{"compound": "the gas-phase oxidative addition IrCp(CO) + H2O → IrHCp(OH)(CO)", "method": "ωB97M-V//ωB97X-D3(BJ)", "remark": "this method missed its lab check on transition metals' reaction enthalpies; strong spin-orbit coupling is left out", "enthalpy of reaction at 298 K [kJ mol⁻¹]": -125.8, "reaction free energy ΔG at 100 °C and 1 bar [kJ mol⁻¹]": -65.8, "reaction free energy ΔG at 200 °C and 1 bar [kJ mol⁻¹]": -49.6, "reaction free energy ΔG at 300 °C and 1 bar [kJ mol⁻¹]": -33.6, "reaction free energy ΔG at 400 °C and 1 bar [kJ mol⁻¹]": -17.8}
{"compound": "gas-phase abstraction Ni(dmap)2 + OH → Ni(CH3N(CH3)CHCH(CH3)O)(dmap) + H2O", "system": "dmap: 1-dimethylamino-2-propoxide", "method": "r2SCAN-D4//ωB97X-D3(BJ) (ωB97X-V for some structures)", "remark": "the same calculation in ωB97M-V missed its lab check on transition metals' reaction enthalpies; spin-contaminated", "enthalpy of reaction at 298 K [kJ mol⁻¹]": -136.3}